PBEsol at r²SCAN's lattice gives the scandium–fluorine complex (Sc_Si–F_C) in 4H-CSi (4H polytype, charge +1, Cs symmetry, atom: the defect's F, with 2 Si and 1 Sc as neighbours) an Einstein frequency along the stiffest axis (all other atoms fixed) of 393 cm-1.
HSE06 at r²SCAN's lattice gives the sulfur–arsenic complex (S_Si–As_Si) in Si (charge 0, Cs but nearly C3v symmetry, atom: the defect's S, with 3 Si as neighbours) a largest wavenumber from the one-atom partial Hessian (rest of the 64-site supercell frozen, one k-point) of 306 cm-1.
PBEsol at r²SCAN's lattice gives N on C's site next to O on C's site in C (Fd-3m) (charge -1, Cs symmetry, atom: the defect's N, with 3 C as neighbours) an Einstein frequency along the stiffest axis (all other atoms fixed) of 1017 cm-1.